First-principles data

1. monoclinic ScHf$_{5}$N$_{3}$ (C2/m, No. 12): r2SCAN volume per atom 15.4 Å^3/atom
2. rhombohedral Mn$_{2}$Pd$_{4}$GaSb (R-3m, No. 166): r2SCAN bulk modulus B 136 GPa